Computed values

[HISS] 3C-silicon carbide, Si vacancy, spin state with total moment 1 μB for defect charge +1 and 0 μB for defect charge 0 (remark: the same atoms are lower as another defect; may be a broken-symmetry spin state; the spin is unsure; such values missed their lab check): effective vibrational energy ħΩ of the charge +1 state along the +1/0 configuration coordinate = 59 meV, Franck–Condon shift d_FC in charge state 0, from the geometry of charge state +1 = 0.39 eV, dimensionless Huang–Rhys coupling constant S for the defect relaxing in charge state 0 from its charge +1 geometry = 5.6, effective vibrational energy ħΩ of the charge 0 state along the +1/0 configuration coordinate = 62 meV, 0 K emission peak width (FWHM) for capture of a CBM electron by the +1 charge state = 0.41 eV
[HSE06 hybrid DFT] InGaZnO4 (IGZO) (space group P2/m), Ag replacing Ga, ordered cation arrangement, net magnetization 1 μB (q = +1), 0 μB (q = 0) (remark: such values missed their lab check): effective vibrational energy ħΩ of the charge +1 state along the +1/0 configuration coordinate = 17 meV, Franck–Condon shift d_FC in charge state 0, from the geometry of charge state +1 = 0.87 eV, dimensionless Huang–Rhys coupling constant S for the defect relaxing in charge state 0 from its charge +1 geometry = 33, effective vibrational energy ħΩ of the charge 0 state along the +1/0 configuration coordinate = 21 meV, 0 K emission peak width (FWHM) for capture of a CBM electron by the +1 charge state = 0.41 eV
[r2SCAN meta-GGA] zincite (zinc(II) oxide), N replacing O, spin state with total moment 2 μB for defect charge +1 and 1 μB for defect charge 0 (remark: one charge is never the lowest (negative U); one charge would lose its carrier to a band; such values missed their lab check): effective vibrational energy ħΩ of the charge +1 state along the +1/0 configuration coordinate = 15 meV, Franck–Condon shift d_FC in charge state 0, from the geometry of charge state +1 = 0.29 eV, dimensionless Huang–Rhys coupling constant S for the defect relaxing in charge state 0 from its charge +1 geometry = 7.3, effective vibrational energy ħΩ of the charge 0 state along the +1/0 configuration coordinate = 20 meV, 0 K emission peak width (FWHM) for capture of a CBM electron by the +1 charge state = 0.30 eV
[r2SCAN meta-GGA] β-silicon nitride (space group P6_3/m), interstitial H neighboring interstitial O, total magnetic moment 1 μB for q = 0 and 0 μB for q = -1, metastable configuration at q = 0 (remark: one charge is never the lowest (negative U); such values missed their lab check): effective vibrational energy ħΩ of the charge 0 state along the 0/-1 configuration coordinate = 39 meV, Franck–Condon shift d_FC in charge state -1, from the geometry of charge state 0 = 1.27 eV, dimensionless Huang–Rhys coupling constant S for the defect relaxing in charge state -1 from its charge 0 geometry = 27, effective vibrational energy ħΩ of the charge -1 state along the 0/-1 configuration coordinate = 41 meV, 0 K emission peak width (FWHM) for capture of a CBM electron by the 0 charge state = 0.58 eV
[DD-r²SCAN] HfZrO4 (HZO) (space group Pc), Mg replacing Hf, spin state with total moment 1 μB for defect charge -1 and 0 μB for defect charge -2 (remark: one charge is never the lowest (negative U); such values missed their lab check): effective vibrational energy ħΩ of the charge -1 state along the -1/-2 configuration coordinate = 33 meV, Franck–Condon shift d_FC in charge state -2, from the geometry of charge state -1 = 1.49 eV, dimensionless Huang–Rhys coupling constant S for the defect relaxing in charge state -2 from its charge -1 geometry = 35, effective vibrational energy ħΩ of the charge -2 state along the -1/-2 configuration coordinate = 38 meV, 0 K emission peak width (FWHM) for capture of a CBM electron by the -1 charge state = 0.59 eV
[HSE06 hybrid DFT] baddeleyite-type hafnium dioxide, Cu replacing Hf, total magnetic moment 1 μB for q = 0 and 2 μB for q = -1, metastable configuration at q = 0 (remark: the same atoms are lower as another defect; may be a broken-symmetry spin state; the spin is unsure; such values missed their lab check): effective vibrational energy ħΩ of the charge 0 state along the 0/-1 configuration coordinate = 27 meV, Franck–Condon shift d_FC in charge state -1, from the geometry of charge state 0 = 1.17 eV, dimensionless Huang–Rhys coupling constant S for the defect relaxing in charge state -1 from its charge 0 geometry = 32, effective vibrational energy ħΩ of the charge -1 state along the 0/-1 configuration coordinate = 31 meV, 0 K emission peak width (FWHM) for capture of a CBM electron by the 0 charge state = 0.53 eV
[r2SCAN meta-GGA] wurtzite gallium(III) nitride (space group P6_3mc), Li replacing Ga neighboring the N vacancy, total magnetic moment 1 μB for q = 0 and 0 μB for q = -1, metastable configuration at q = -1 (remark: one charge is never the lowest (negative U); such values missed their lab check): effective vibrational energy ħΩ of the charge 0 state along the 0/-1 configuration coordinate = 20 meV, Franck–Condon shift d_FC in charge state -1, from the geometry of charge state 0 = 0.93 eV, dimensionless Huang–Rhys coupling constant S for the defect relaxing in charge state -1 from its charge 0 geometry = 34, effective vibrational energy ħΩ of the charge -1 state along the 0/-1 configuration coordinate = 24 meV, 0 K emission peak width (FWHM) for capture of a CBM electron by the 0 charge state = 0.41 eV
[r2SCAN meta-GGA] monoclinic zirconium oxide (space group P2_1/c), Li replacing Zr, spin state with total moment 1 μB for defect charge -2 and 0 μB for defect charge -3 (remark: one charge is never the lowest (negative U); such values missed their lab check): effective vibrational energy ħΩ of the charge -2 state along the -2/-3 configuration coordinate = 34 meV, Franck–Condon shift d_FC in charge state -3, from the geometry of charge state -2 = 1.25 eV, dimensionless Huang–Rhys coupling constant S for the defect relaxing in charge state -3 from its charge -2 geometry = 25, effective vibrational energy ħΩ of the charge -3 state along the -2/-3 configuration coordinate = 44 meV, 0 K emission peak width (FWHM) for capture of a CBM electron by the -2 charge state = 0.61 eV
[r2SCAN meta-GGA] beta-gallia (space group C2/m), Fe replacing Ga, Ga sublattice position coordinated by 6 O atoms, mean separation 2.00 Å, total spin magnetization 4 μB (charge state +1), 5 μB (charge state 0) (remark: the spin is unsure; such values missed their lab check): effective vibrational energy ħΩ of the charge +1 state along the +1/0 configuration coordinate = 38 meV, Franck–Condon shift d_FC in charge state 0, from the geometry of charge state +1 = 1.05 eV, dimensionless Huang–Rhys coupling constant S for the defect relaxing in charge state 0 from its charge +1 geometry = 23, effective vibrational energy ħΩ of the charge 0 state along the +1/0 configuration coordinate = 39 meV, 0 K emission peak width (FWHM) for capture of a CBM electron by the +1 charge state = 0.57 eV
[r2SCAN meta-GGA] bixbyite In2O3 (space group Ia-3), Cr on In's site, on the In site with 6 O neighbours at a mean 2.19 Å, net spin 1 μB at charge +2 and 2 μB at charge +1 (remark: such values missed their lab check): effective vibrational energy ħΩ of the charge +2 state along the +2/+1 configuration coordinate = 35 meV, Franck–Condon shift d_FC in charge state +1, from the geometry of charge state +2 = 1.01 eV, dimensionless Huang–Rhys coupling constant S for the defect relaxing in charge state +1 from its charge +2 geometry = 26, effective vibrational energy ħΩ of the charge +1 state along the +2/+1 configuration coordinate = 34 meV
[r2SCAN meta-GGA] diamond cubic silicon, interstitial Au, total magnetic moment 1 μB for q = 0 and 0 μB for q = -1, metastable configuration at q = 0 (remark: one charge is never the lowest (negative U); one vibration describes it poorly; such values missed their lab check): effective vibrational energy ħΩ of the charge 0 state along the 0/-1 configuration coordinate = 16 meV, effective vibrational energy ħΩ of the charge -1 state along the 0/-1 configuration coordinate = 13 meV
[r2SCAN meta-GGA] A-type lanthanum(III) oxide, La vacancy, total magnetic moment 0 μB for q = -1 and 1 μB for q = -2, metastable configuration at q = -2 (remark: one charge is never the lowest (negative U); one vibration describes it poorly; such values missed their lab check): effective vibrational energy ħΩ of the charge -1 state along the -1/-2 configuration coordinate = 58 meV, dimensionless Huang–Rhys coupling constant S for the defect relaxing in charge state -2 from its charge -1 geometry = 150, effective vibrational energy ħΩ of the charge -2 state along the -1/-2 configuration coordinate = 21 meV
[r2SCAN meta-GGA] α-quartz silicon dioxide, N replacing O, spin state with total moment 2 μB for defect charge +1 and 1 μB for defect charge 0 (remark: such values missed their lab check): effective vibrational energy ħΩ of the charge +1 state along the +1/0 configuration coordinate = 39 meV, Franck–Condon shift d_FC in charge state 0, from the geometry of charge state +1 = 1.41 eV, dimensionless Huang–Rhys coupling constant S for the defect relaxing in charge state 0 from its charge +1 geometry = 27, effective vibrational energy ħΩ of the charge 0 state along the +1/0 configuration coordinate = 44 meV, 0 K emission peak width (FWHM) for capture of a CBM electron by the +1 charge state = 0.71 eV